Calculations on the reaction C8H17S* + H2 → OctSH + H* at a full inhibitor layer of 1-octanethiol (bound by OctSH → C8H17S* + ½ H2; 5.6 per nm²) on bare TiN(100) (1.78 nm² cell, gas at 10 Pa) with transition-state theory on r2SCAN+rVV10 (remark: this method missed its lab check on layers' densities and losses; a higher saddle may lie on the way) yield a log10 of the back-reaction rate constant in s⁻¹ at 250 °C of 12.4 and a base-10 logarithm of the reactive sticking coefficient, 250 °C of -18.4.
With transition-state theory on r2SCAN+rVV10, we obtain for the reaction O-H* + Hf(NEtMe)4 → O-Hf(NEtMe)3* + HNEtMe (Hf(NEtMe)4 = tetrakis(ethylmethylamido)hafnium) on OH-terminated wurtzite ZnO(0001) with a bridging hydroxyl density of 5.6 nm⁻² (1.08 nm² surface unit cell, gas-phase pressure of 10 Pa) (remark: this method missed its lab check on sticking probabilities; crowded by its periodic images; other bonds change too; the polar slab has an unscreened field; with estimated vibrations) a log10 of the back-reaction rate constant in s⁻¹ at 250 °C of 6.1 and a base-10 logarithm of the reactive sticking coefficient, 250 °C of 0.0.
With transition-state theory on r2SCAN+rVV10, we obtain for the reaction MoCl5 → MoCl4* + Cl* at a full inhibitor layer of (dimethylamino)trimethylsilane (bound by SiMe3(NMe2) → SiC3H9* + C2H6N*; 1.2 per nm²) on (2×1) oxygen-covered W(110) surface (½ ML in threefold sites) (1.70 nm² surface unit cell, gas-phase pressure of 10 Pa) (remark: not checked against measurements; with estimated vibrations) a log10 of the back-reaction rate constant in s⁻¹ at 400 °C of 5.6 and a log10 of the forward rate per site in s⁻¹ at 400 °C, ignoring the reverse reaction of 4.1.
Calculations on the reaction HfCl4 → HfCl3* + Cl* at a full inhibitor layer of butyl(dimethylamino)dimethylsilane (bound by SiMe2(nBu)(NMe2) + H* → SiC6H15* + C2H7N; 2.5 per nm²) on amorphous HfO₂ with 6.7 OH/nm² (1.19 nm² surface unit cell, gas-phase pressure of 10 Pa) with transition-state theory on ωB97M-V//r2SCAN+rVV10 (remark: not checked against measurements; from a constrained structure, not a true saddle; in the adsorbed product the ligand only bridges to the surface; one patch of a glass that a learned potential made; other bonds change too; the top may be a constrained point on the way into the layer; the top of the way in, as none of the reaction's own was located; with estimated vibrations) yield a log10 of the back-reaction rate constant in s⁻¹ at 250 °C of -11.8.
With transition-state theory on rev-vdW-DF2//r2SCAN+rVV10, we obtain for the reaction Ru(EtCp)2 → C14H17Ru* + H* (by C-H scission; Ru(EtCp)2 = bis(ethylcyclopentadienyl)ruthenium) at a full inhibitor layer of (dimethylamino)trimethylsilane (bound by SiMe3(NMe2) → SiC5H14N* + ½ H2; 2.0 per nm²), less one molecule per cell, on clean (100) facet of Cu (1.01 nm² surface unit cell, gas-phase pressure of 10 Pa) (remark: not checked against measurements; with estimated vibrations) a log10 of the back-reaction rate constant in s⁻¹ at 250 °C of 6.7 and a base-10 logarithm of the reactive sticking coefficient, 250 °C of -7.2.
Calculations on the reaction O-H* + Y(MeCp)3 → O-Y(MeCp)2* + MeCpH (Y(MeCp)3 = tris(methylcyclopentadienyl)yttrium) at a full inhibitor layer of (dimethylamino)trimethylsilane (bound by SiMe3(NMe2) + H* → SiC3H9* + C2H7N; 2.8 per nm²) on amorphous SiO2 with 4.1 OH per nm² (1.45 nm² cell, gas at 10 Pa) with transition-state theory on HSE06-D3(BJ)//r2SCAN+rVV10 (remark: not checked against measurements; a product has no bond to the surface, and might desorb; a spectator ligand has slipped on or left its metal; one patch of a glass that a learned potential made; other bonds change too; the slab has a lower form; with estimated vibrations) yield a log10 of the back-reaction rate constant in s⁻¹ at 250 °C of 5.7.
With transition-state theory on optB88-vdW//r2SCAN+rVV10, we obtain for the reaction Ru(PhEt)(Et-chd) → Ru(PhEt)* + Et-chd (Ru(PhEt)(Et-chd) = (1-ethyl-1,4-cyclohexadiene)(ethylbenzene)ruthenium) on amorphous Si₃N₄ with F and NH surface densities of 4.3 and 4.3 nm⁻², respectively (1.16 nm² surface unit cell, gas-phase pressure of 10 Pa) (remark: r2SCAN+rVV10 missed its lab check on sticking probabilities; a higher saddle may lie on the way; a lower path may exist; an approximate top, which may be no true saddle; its edge-sharing tetrahedra may be unusually reactive; one patch of a glass that a learned potential made; the slab has a lower form) a log10 of the back-reaction rate constant in s⁻¹ at 250 °C of 1.9 and a base-10 logarithm of the reactive sticking coefficient, 250 °C of -12.8.
With transition-state theory on HSE06-D3(BJ)//r2SCAN+rVV10, we obtain for the reaction Si-H* + MoCl5 → Si-Cl* + MoHCl4 at a full inhibitor layer of butanethiol (bound by BuSH + NH2* → C4H9S* + NH3; 3.4 per nm²) on NH₂/H-terminated Si(100)-(2×1) (one of each per dimer, all NH₂ on the same side of the dimer row) (1.18 nm² surface unit cell, gas-phase pressure of 10 Pa) (remark: not checked against measurements; from a constrained structure, not a true saddle; the true top may be higher; with estimated vibrations) a log10 of the back-reaction rate constant in s⁻¹ at 400 °C of 7.3 and a base-10 logarithm of the reactive sticking coefficient, 400 °C of -5.1.
With transition-state theory on rev-vdW-DF2//r2SCAN+rVV10, we obtain for the reaction RuCp2 → C10H9Ru* + H* (by C-H scission; RuCp2 = bis(cyclopentadienyl)ruthenium) on bare WC(0001) with W termination (0.88 nm² surface unit cell, gas-phase pressure of 10 Pa) (remark: this method missed its lab check on sticking probabilities; a lower, reacted state exists; the saddle may be that of another motion) a log10 of the back-reaction rate constant in s⁻¹ at 250 °C of -2.3 and a base-10 logarithm of the reactive sticking coefficient, 250 °C of 0.0.
Calculations on the reaction MoO2(acac)2 → C10H13MoO6* + H* (by C-H scission; MoO2(acac)2 = bis(acetylacetonato)dioxomolybdenum) on clean (0001) facet of Ru (1.57 nm² surface unit cell, gas-phase pressure of 10 Pa) with transition-state theory on r2SCAN+rVV10 (remark: this method missed its lab check on sticking probabilities; a structure isn't fully relaxed) yield a log10 of the back-reaction rate constant in s⁻¹ at 250 °C of 4.2 and a base-10 logarithm of the reactive sticking coefficient, 250 °C of 0.0.
Calculations on the reaction MoF6 → MoF5* + F* on pristine Si–Co–Si trilayer-terminated CoSi₂(111) (1.10 nm² surface unit cell, gas-phase pressure of 10 Pa) with transition-state theory on r2SCAN+rVV10 (remark: this method missed its lab check on sticking probabilities; a higher saddle may lie on the way; a lower path may exist; a structure isn't fully relaxed; other bonds change too; the saddle covers only part of the step; the saddle may be that of another motion) yield a log10 of the back-reaction rate constant in s⁻¹ at 250 °C of 4.2.
With transition-state theory on optB88-vdW//r2SCAN+rVV10, we obtain for the reaction Mo(CO)6 → Mo(CO)5* + CO on θ-phase TaN(0001) capped by one monolayer of NH in the next N positions (0.89 nm² surface unit cell, gas-phase pressure of 10 Pa) (remark: r2SCAN+rVV10 missed its lab check on sticking probabilities; a product has no bond to the surface, and might desorb; a structure isn't fully relaxed; its electronic state is in doubt) a log10 of the back-reaction rate constant in s⁻¹ at 250 °C of 8.1.
Calculations on the reaction Co(C5H5)* + H2 → CoH* + CpH on Cu2O(100) with 5.6 bridging OH per nm² (a model of copper's native oxide), carrying the product of O-H* + CoCp2 → O-Co(C5H5)* + CpH (1.43 nm² cell, gas at 10 Pa) with transition-state theory on rev-vdW-DF2//r2SCAN+rVV10 (remark: not checked against measurements; a spin crossing wasn't calculated; the precursor's own reaction is doubtful) yield a log10 of the back-reaction rate constant in s⁻¹ at 250 °C of 8.9 and a base-10 logarithm of the reactive sticking coefficient, 250 °C of -13.8.
With transition-state theory on r2SCAN+rVV10, we obtain for the reaction Ru(C6H6)(chd) → C12H13Ru* + H* (by C-H scission; Ru(C6H6)(chd) = (benzene)(1,3-cyclohexadiene)ruthenium) on bare C54-TiSi2(001) (1.57 nm² cell, gas at 10 Pa) (remark: this method missed its lab check on sticking probabilities; a higher saddle may lie on the way; the slab has a lower form) a log10 of the back-reaction rate constant in s⁻¹ at 250 °C of 9.3 and a base-10 logarithm of the reactive sticking coefficient, 250 °C of 0.0.
Calculations on the reaction O-H* + GaCl3 → O-GaCl2* + HCl on amorphous Al₂O₃ with 7.2 OH/nm² (1.11 nm² surface unit cell, gas-phase pressure of 10 Pa) with transition-state theory on ωB97M-V//r2SCAN+rVV10 (remark: r2SCAN+rVV10 missed its lab check on sticking probabilities; one patch of a glass that a learned potential made; other bonds change too; the saddle covers only part of the step; the slab has a lower form) yield a log10 of the back-reaction rate constant in s⁻¹ at 250 °C of 9.6.
Calculations on the reaction Hf(NMe2)4 → C8H23HfN4* + H* (by C-H scission; Hf(NMe2)4 = tetrakis(dimethylamido)hafnium) at a full inhibitor layer of acetic acid (bound by AcOH → C2H3O2* + ½ H2; 7.2 per nm²) on clean (111) facet of Pt (1.67 nm² surface unit cell, gas-phase pressure of 10 Pa) with transition-state theory on rev-vdW-DF2//r2SCAN+rVV10 (remark: not checked against measurements; a product has no bond to the surface, and might desorb; an inhibitor lifts off the surface, over an unknown barrier; an unconfirmed saddle; includes a rearrangement of the surface; the inhibitors move aside, over an unknown barrier; with estimated vibrations) yield a log10 of the back-reaction rate constant in s⁻¹ at 250 °C of -1.5.
With transition-state theory on rev-vdW-DF2//r2SCAN+rVV10, we obtain for the reaction O-H* + HfCl4 → O-HfCl3* + HCl at a full inhibitor layer of pyridine (bound by pyridine → C5H4N* + H*; 2.0 per nm²) on amorphous MoO3 with 4.1 OH per nm² (a model of molybdenum's native oxide) (1.46 nm² cell, gas at 10 Pa) (remark: not checked against measurements; a structure isn't fully relaxed; from a constrained structure, not a true saddle; its electronic state is in doubt; one patch of a glass that a learned potential made; with estimated vibrations) a log10 of the back-reaction rate constant in s⁻¹ at 250 °C of 9.4.
With transition-state theory on optB88-vdW//r2SCAN+rVV10, we obtain for the reaction O-H* + HfCl4 → O-HfCl3* + HCl on GaN(0001) with 0.75 ML OH + 0.25 ML H₂O on the surface Ga atoms (1.05 nm² surface unit cell, gas-phase pressure of 10 Pa) (remark: r2SCAN+rVV10 missed its lab check on sticking probabilities; a lower path may exist; other bonds change too; the polar slab has an unscreened field; the slab has a lower form) a log10 of the back-reaction rate constant in s⁻¹ at 250 °C of 6.8 and a base-10 logarithm of the reactive sticking coefficient, 250 °C of 0.0.
Calculations on the reaction C6H11O* + H2O → C6H12O + OH* at a full inhibitor layer of 3-hexyne (bound by hexyne + H* → C6H11*; 2.8 per nm²) on OH-covered wurtzite CoO(0001) (5.7 bridging OH/nm²) as a model for the native oxide on Co (1.40 nm² surface unit cell, gas-phase pressure of 10 Pa) with transition-state theory on r2SCAN+rVV10 (remark: this method missed its lab check on layers' densities and losses; a higher saddle may lie on the way; the top comes before the co-reactant splits) yield a log10 of the back-reaction rate constant in s⁻¹ at 250 °C of 9.8 and a base-10 logarithm of the reactive sticking coefficient, 250 °C of -8.0.